At the HSE06 on r²SCAN geometries level, an H atom (neighbours Zn at 1.60 Å (which has 3 O), In at 2.31 Å (5 O), In at 2.32 Å (4 O); nearest O at 2.73 and 2.80 Å) at an O vacancy holding one H (charge -1; as H on metal; the missing O was bonded to 2 In, 1 Ga and 1 Zn; nearest metals Zn at 1.9 Å, In at 2.0 Å, In at 2.5 Å, Ga at 2.6 Å and Zn at 3.2 Å) in amorphous mixed oxide of indium, gallium and zinc in the atomic proportions 2:1:2 (remark: such values missed their lab check, which had only other elements; a learned potential made the glass; metals trap two of the electrons, and in HSE06 such forms are almost never as stable as charge +1) shows a ²H C_Q of 0.063 MHz and a quadrupolar asymmetry of 0.26.
According to r2SCAN meta-GGA, an H atom (of a hydroxyl; nearest O at 0.974 and 2.14 Å; its O has Ga at 1.96 Å (which has 5 O), Ga at 2.02 Å (5 O), Ga at 2.30 Å (5 O)) at interstitial H (charge -1; as a hydroxyl; nearest metals Ga at 2.5 Å, Ga at 2.6 Å, Ga at 2.6 Å, Ga at 2.7 Å and Ga at 2.8 Å) in a-Ga-Zn-O (cation ratio Ga:Zn = 5:1) (remark: such values missed their lab check, which had only other elements; a learned potential made the glass; metals trap two of the electrons, and in HSE06 such forms are almost never as stable as charge +1) has a ²H C_Q of 0.267 MHz and a quadrupolar asymmetry of 0.02.
At the LAK on r²SCAN geometries level, an H atom (of a hydroxyl; nearest O at 0.993 and 1.78 Å; its O has Zn at 1.92 Å (which has 4 O), Zn at 2.03 Å (4 O), Zn at 2.14 Å (4 O)) at interstitial H (charge -1; as a hydroxyl; nearest metals Zn at 2.4 Å, Zn at 2.4 Å, Zn at 2.6 Å, Zn at 2.6 Å and Zn at 2.7 Å) in a-Ga-Zn-O (cation ratio Ga:Zn = 1:5) (remark: such values missed their lab check, which had only other elements; a learned potential made the glass; metals trap two of the electrons, and in HSE06 such forms are almost never as stable as charge +1; includes a lasting rearrangement of the glass) shows a ²H C_Q of 0.211 MHz and a quadrupolar asymmetry of 0.07.
According to LAK on r²SCAN geometries, an H atom (of a hydroxyl; nearest O at 0.964 and 2.64 Å; its O has Ga at 1.95 Å (which has 5 O), In at 2.28 Å (6 O)) at interstitial H (charge -1; as a hydroxyl; nearest metals Ga at 2.4 Å, Zn at 2.8 Å, In at 2.9 Å, Ga at 3.0 Å and Ga at 3.2 Å) in InGaZnO4 (amorphous, low density, 5.24 g/cm³) (remark: such values missed their lab check, which had only other elements; a learned potential made the glass; it may ionize in a larger cell; metals trap two of the electrons, and in HSE06 such forms are almost never as stable as charge +1; includes a lasting rearrangement of the glass) has a ²H C_Q of 0.309 MHz and a quadrupolar asymmetry of 0.06.
At the r2SCAN meta-GGA level, an H atom (neighbours Ga at 1.71 Å (which has 4 O), In at 2.00 Å (4 O); nearest O at 2.52 and 2.66 Å) at an O vacancy holding one H (charge +1; as H on metal; the missing O was bonded to 1 In and 2 Ga; nearest metals Ga at 1.8 Å, In at 2.1 Å, Ga at 2.8 Å, Ga at 3.2 Å and Ga at 3.2 Å) in amorphous In-Ga-Zn oxide (In:Ga:Zn = 1:3:2) (remark: such values missed their lab check, which had only other elements; a learned potential made the glass) shows a ²H C_Q of 0.042 MHz and a quadrupolar asymmetry of 0.63.
According to r2SCAN meta-GGA, an H atom (neighbours In at 1.86 Å (which has 4 O), In at 1.99 Å (4 O); nearest O at 2.67 and 2.69 Å) at an O vacancy holding one H (charge +1; as H on metal; the missing O was bonded to 4 In; nearest metals In at 1.9 Å, In at 2.2 Å, In at 2.5 Å, Zn at 2.9 Å and In at 2.9 Å) in a-In-Zn-O (cation ratio In:Zn = 1:2) (remark: such values missed their lab check, which had only other elements; a learned potential made the glass) has a ²H C_Q of 0.050 MHz and a quadrupolar asymmetry of 0.30.
According to LAK on r²SCAN geometries, an H atom (neighbours Zn at 1.70 Å (which has 3 O), In at 1.98 Å (5 O), In at 2.28 Å (3 O); nearest O at 2.34 and 2.53 Å) at an O vacancy holding one H (charge -1; as H on metal; the missing O was bonded to 2 In and 1 Zn; nearest metals In at 1.7 Å, In at 2.1 Å, Zn at 2.1 Å, In at 3.4 Å and In at 3.5 Å) in amorphous mixed oxide of indium, gallium and zinc in the atomic proportions 4:2:3 (remark: such values missed their lab check, which had only other elements; a learned potential made the glass; metals trap two of the electrons, and in HSE06 such forms are almost never as stable as charge +1) has a ²H C_Q of 0.047 MHz and a quadrupolar asymmetry of 0.76.
At the r2SCAN meta-GGA level, an H atom (neighbours In at 1.88 Å (which has 5 O), In at 2.07 Å (5 O); nearest O at 2.62 and 2.75 Å) at an O vacancy holding two H (charge 0; as two H on metals; the missing O was bonded to 1 In and 2 Zn; nearest metals Zn at 2.2 Å, In at 2.2 Å, Zn at 2.4 Å, In at 2.9 Å and Zn at 3.2 Å) in amorphous mixed oxide of indium, gallium and zinc in the atomic proportions 2:1:3 (remark: such values missed their lab check, which had only other elements; a learned potential made the glass) shows a ²H C_Q of 0.033 MHz and a quadrupolar asymmetry of 0.83.
According to HSE06 on r²SCAN geometries, an H atom (of a hydroxyl; nearest O at 0.969 and 2.30 Å; its O has In at 2.15 Å (which has 6 O), In at 2.27 Å (5 O), In at 2.48 Å (6 O)) at interstitial H (charge -1; as a hydroxyl; nearest metals In at 2.6 Å, Ga at 2.7 Å, In at 2.7 Å, In at 2.7 Å and In at 2.8 Å) in amorphous mixed oxide of indium, gallium and zinc in the atomic proportions 10:1:1 (remark: such values missed their lab check, which had only other elements; a learned potential made the glass; it may ionize in a larger cell; metals trap two of the electrons, and in HSE06 such forms are almost never as stable as charge +1) has a ²H C_Q of 0.292 MHz and a quadrupolar asymmetry of 0.06.
According to LAK on r²SCAN geometries, an H atom (neighbours Zn at 1.65 Å (which has 3 O), In at 2.10 Å (5 O); nearest O at 2.63 and 2.78 Å) at an O vacancy holding one H (charge +1; as H on metal; the missing O was bonded to 1 In and 2 Zn; nearest metals Zn at 1.8 Å, In at 2.0 Å, Zn at 2.8 Å, Zn at 2.9 Å and Zn at 3.0 Å) in amorphous mixed oxide of indium, gallium and zinc in the atomic proportions 1:1:2 (remark: such values missed their lab check, which had only other elements; a learned potential made the glass) has a ²H C_Q of 0.044 MHz and a quadrupolar asymmetry of 0.65.
At the LAK on r²SCAN geometries level, an H atom (neighbours Ga at 1.81 Å (which has 4 O), In at 1.87 Å (5 O); nearest O at 2.43 and 2.44 Å) at interstitial H (charge -1; as H on metal; nearest metals Ga at 1.8 Å, In at 1.9 Å, In at 2.7 Å, Ga at 2.9 Å and Ga at 3.4 Å) in a-In-Ga-O (cation ratio In:Ga = 1:2) (remark: such values missed their lab check, which had only other elements; a learned potential made the glass; usually not the lowest form at this charge) shows a ²H C_Q of 0.074 MHz and a quadrupolar asymmetry of 0.05.
At the HSE06 on r²SCAN geometries level, an H atom (of a hydroxyl; nearest O at 0.978 and 2.14 Å; its O has In at 2.18 Å (which has 5 O), In at 2.30 Å (6 O), In at 2.63 Å (6 O)) at interstitial H (charge +1; as a hydroxyl; nearest metals Zn at 2.7 Å, In at 2.7 Å, In at 2.9 Å, Zn at 3.0 Å and In at 3.2 Å) in amorphous In-Zn oxide (In:Zn = 2:1) (remark: such values missed their lab check, which had only other elements; a learned potential made the glass) shows a ²H C_Q of 0.261 MHz and a quadrupolar asymmetry of 0.02.
According to HSE06 on r²SCAN geometries, an H atom (of a hydroxyl; nearest O at 0.979 and 1.93 Å; its O has Ga at 1.86 Å (which has 4 O), Zn at 2.14 Å (5 O)) at interstitial H (charge -1; as a hydroxyl; nearest metals Ga at 2.3 Å, Zn at 2.5 Å, Zn at 2.8 Å, Zn at 2.9 Å and Zn at 3.0 Å) in a-Ga-Zn-O (cation ratio Ga:Zn = 1:1) (remark: such values missed their lab check, which had only other elements; a learned potential made the glass; metals trap two of the electrons, and in HSE06 such forms are almost never as stable as charge +1; includes a lasting rearrangement of the glass) has a ²H C_Q of 0.254 MHz and a quadrupolar asymmetry of 0.12.
According to LAK on r²SCAN geometries, an H atom (neighbours Ga at 1.61 Å (which has 3 O), Zn at 1.85 Å (3 O); nearest O at 2.78 and 2.86 Å) at an O vacancy holding one H (charge +1; as H on metal; the missing O was bonded to 1 Ga and 2 Zn; nearest metals Ga at 1.9 Å, Zn at 2.0 Å, Zn at 2.8 Å, Zn at 3.0 Å and Zn at 3.3 Å) in amorphous mixed oxide of indium, gallium and zinc in the atomic proportions 2:1:1 (remark: such values missed their lab check, which had only other elements; a learned potential made the glass) has a ²H C_Q of 0.076 MHz and a quadrupolar asymmetry of 0.23.
According to r2SCAN meta-GGA, an H atom (of a hydroxyl; nearest O at 0.990 and 1.75 Å; its O has In at 2.11 Å (which has 5 O), In at 2.15 Å (5 O)) at interstitial H (charge +1; as a hydroxyl; nearest metals In at 2.6 Å, In at 2.6 Å, In at 2.7 Å, In at 3.2 Å and In at 3.5 Å) in amorphous In-Ga-Zn oxide (In:Ga:Zn = 4:1:1) (remark: such values missed their lab check, which had only other elements; a learned potential made the glass; the structure isn't a minimum in HSE06) has a ²H C_Q of 0.216 MHz and a quadrupolar asymmetry of 0.04.
According to HSE06 on r²SCAN geometries, an H atom (neighbours Zn at 1.67 Å (which has 3 O), In at 1.87 Å (5 O); nearest O at 2.31 and 2.60 Å) at an O vacancy holding one H (charge -1; as H on metal; the missing O was bonded to 2 In and 2 Zn; nearest metals In at 1.3 Å, In at 1.7 Å, In at 2.8 Å, Zn at 3.8 Å and Ga at 3.8 Å) in amorphous mixed oxide of indium, gallium and zinc in the atomic proportions 3:1:2 (remark: such values missed their lab check, which had only other elements; a learned potential made the glass; metals trap two of the electrons, and in HSE06 such forms are almost never as stable as charge +1) has a ²H C_Q of 0.079 MHz and a quadrupolar asymmetry of 0.16.
At the r2SCAN meta-GGA level, an H atom (neighbours In at 1.89 Å (which has 5 O), In at 2.04 Å (5 O); nearest O at 2.52 and 2.67 Å) at interstitial H (charge -1; as H on metal; nearest metals In at 1.9 Å, In at 2.0 Å, Ga at 2.8 Å, Ga at 3.2 Å and In at 3.4 Å) in a-In-Ga-O (cation ratio In:Ga = 3:1) (remark: such values missed their lab check, which had only other elements; a learned potential made the glass; usually not the lowest form at this charge) shows a ²H C_Q of 0.061 MHz and a quadrupolar asymmetry of 0.06.
At the LAK on r²SCAN geometries level, an H atom (neighbours Ga at 1.65 Å (which has 3 O), In at 1.95 Å (5 O); nearest O at 2.52 and 2.61 Å) at an O vacancy holding two H (charge +2; as one H on metal and a hydroxyl; the missing O was bonded to 1 In and 2 Ga; nearest metals In at 2.0 Å, Ga at 2.2 Å, Ga at 2.2 Å, Ga at 3.2 Å and In at 3.3 Å) in a-In-Ga-O (cation ratio In:Ga = 1:1) (remark: such values missed their lab check, which had only other elements; a learned potential made the glass; the structure isn't a minimum in HSE06) shows a ²H C_Q of 0.078 MHz and a quadrupolar asymmetry of 0.21.
According to HSE06 on r²SCAN geometries, an H atom (of a hydroxyl; nearest O at 0.993 and 1.64 Å; its O has Zn at 2.02 Å (which has 4 O), In at 2.23 Å (6 O), In at 2.50 Å (6 O)) at interstitial H (charge +1; as a hydroxyl; nearest metals Zn at 2.1 Å, Zn at 2.4 Å, In at 2.6 Å, In at 2.7 Å and Zn at 2.7 Å) in a-In-Zn-O (cation ratio In:Zn = 1:3) (remark: such values missed their lab check, which had only other elements; a learned potential made the glass; includes a lasting rearrangement of the glass) has a ²H C_Q of 0.202 MHz and a quadrupolar asymmetry of 0.04.
According to r2SCAN meta-GGA, an H atom (of a hydroxyl; nearest O at 0.978 and 2.06 Å; its O has Zn at 1.97 Å (which has 4 O), Ga at 2.07 Å (5 O), Ga at 2.11 Å (5 O)) at an O vacancy holding two H (charge +2; as one H on metal and a hydroxyl; the missing O was bonded to 1 In and 3 Zn; nearest metals In at 2.0 Å, Zn at 2.1 Å, Zn at 2.3 Å, Zn at 2.8 Å and Zn at 3.1 Å) in amorphous mixed oxide of indium, gallium and zinc in the atomic proportions 3:1:1 (remark: such values missed their lab check, which had only other elements; a learned potential made the glass) has a ²H C_Q of 0.260 MHz and a quadrupolar asymmetry of 0.02.
According to LAK on r²SCAN geometries, an H atom (neighbours Zn at 1.63 Å (which has 3 O), Zn at 1.69 Å (3 O); nearest O at 2.29 and 2.58 Å) at an O vacancy holding one H (charge -1; as H on metal; the missing O was bonded to 4 Zn; nearest metals Zn at 1.6 Å, Zn at 1.8 Å, Zn at 1.9 Å, Zn at 2.1 Å and Zn at 2.9 Å) in a-Ga-Zn-O (cation ratio Ga:Zn = 1:2) (remark: such values missed their lab check, which had only other elements; a learned potential made the glass; it may ionize in a larger cell; metals trap two of the electrons, and in HSE06 such forms are almost never as stable as charge +1) has a ²H C_Q of -0.052 MHz and a quadrupolar asymmetry of 0.78.
According to LAK on r²SCAN geometries, an H atom (of a hydroxyl; nearest O at 1.004 and 1.62 Å; its O has Ga at 1.92 Å (which has 5 O), In at 2.29 Å (6 O), In at 2.43 Å (5 O)) at interstitial H (charge -1; as a hydroxyl; nearest metals Ga at 2.4 Å, Zn at 2.6 Å, Zn at 2.6 Å, In at 2.8 Å and Ga at 2.9 Å) in amorphous mixed oxide of indium, gallium and zinc in the atomic proportions 2:2:1 (remark: such values missed their lab check, which had only other elements; a learned potential made the glass; it may ionize in a larger cell; metals trap two of the electrons, and in HSE06 such forms are almost never as stable as charge +1) has a ²H C_Q of 0.185 MHz and a quadrupolar asymmetry of 0.03.
According to r2SCAN meta-GGA, an H atom (of a hydroxyl; nearest O at 0.974 and 2.25 Å; its O has In at 2.10 Å (which has 5 O), In at 2.23 Å (5 O), In at 2.30 Å (5 O)) at interstitial H (charge -1; as a hydroxyl; nearest metals In at 2.4 Å, In at 2.7 Å, In at 2.7 Å, In at 2.7 Å and In at 2.8 Å) in a-In-Zn-O (cation ratio In:Zn = 5:1) (remark: such values missed their lab check, which had only other elements; a learned potential made the glass; it may ionize in a larger cell; metals trap two of the electrons, and in HSE06 such forms are almost never as stable as charge +1) has a ²H C_Q of 0.269 MHz and a quadrupolar asymmetry of 0.03.
According to LAK on r²SCAN geometries, an H atom (neighbours In at 1.89 Å (which has 4 O), In at 1.91 Å (5 O); nearest O at 2.80 and 2.92 Å) at an O vacancy holding one H (charge +1; as H on metal; the missing O was bonded to 3 In; nearest metals In at 1.9 Å, In at 2.0 Å, In at 2.9 Å, In at 3.6 Å and In at 3.7 Å) in In2O3 with an amorphous structure (remark: such values missed their lab check, which had only other elements; a learned potential made the glass) has a ²H C_Q of 0.068 MHz and a quadrupolar asymmetry of 0.16.